Calculated properties

We ran r2SCAN+D4 on Ag5Cu3 (P4/mmm) (+1.5% uniaxial strain along [110]) and found that its cell volume per atom is 15.0 Å³ per atom. When Ni2AuGa (Cmmm) is calculated with DFT-LDA, the cell volume per atom is 12.6 Å³ per atom.